Calculated properties

monoclinic Ti$_6$AlGa$_2$N$_3$ (C2/m); r2SCAN meta-GGA; mean distance d$_{avg}$ of the 3 nearest atoms from the Ti site 2.077 angstrom